Computed values

With r2SCAN+rVV10, we obtain for the reaction O-Zr(C5H5)(NMe2)2* + H2O → O-Zr(C5H5)(NMe2)(OH)* + HNMe2 (co-reactant's ligand exchange; following O-H* + ZrCp(NMe2)3 → O-Zr(C5H5)(NMe2)2* + HNMe2; the grafted Zr is bonded to one O of the surface) on α-cristobalite SiO2(101) surface with a single-silanol density of 4.9 nm⁻² (1.63 nm² simulation cell) a TS distance between the Zr and O atoms that become bonded of 2.30 Å, a TS distance between the H and O atoms that become bonded of 1.58 Å, a TS distance between the H and N atoms that become bonded of 1.48 Å, a TS bond length of the shorter of the two O–H bonds that are cleaved of 1.00 Å, a R(O-H) in the transition-state geometry, longer of the two bonds broken of 1.08 Å and a R(Zr-N) in the transition-state geometry, bond broken of 2.19 Å.